1. Hf0.5Zr0.5O2 in the tetragonal P42/nmc phase with 6.25% tin substitution on the cation sublattice, film constrained in plane to the (111) net of the polar phase, biaxially strained by +2%, own lowest-energy orientation, alloy modeled by one Hf15Zr15Sn2O64 SQS: r²SCAN+rVV10 (remark: the tetragonal cell is distorted, and is tetragonal only on average) mean Bader charge on Sn atoms 2.60 e, mean Bader charge on Hf atoms 2.73 e, mean Bader charge on Zr atoms 2.70 e, mean Bader charge on O atoms -1.35 e